Calculated properties

Task: estimate the PET-OMat-S (machine-learned potential) result for CuLiTi4 (space group Cmmm, orthorhombic).
Answer: volume per atom 15.8 Å³ per atom

Q: What does r²SCAN give for TiCaN2 (space group I-42d, tetragonal) (on the lattice of CaSnN2) (remark: without LO-TO splitting)?
A: The highest-frequency Γ mode without LO–TO splitting is 752 1/cm.

Q: What does LDA give for Cd2SSe (space group P-4m2, tetragonal) (+1.5% biaxial strain in the (110) plane)?
A: The energy relative to the unstrained structure is 1.573 meV per atom and the mean in-plane stress σ∥ (positive = tensile) is 0.707 GPa.

Task: estimate the PET-OMAD-S (machine-learned potential) result for CuAu-ordered AlGaN2 (space group P-4m2, tetragonal) (remark: without LO-TO splitting).
Answer: highest-frequency Γ mode without LO–TO splitting 679 1/cm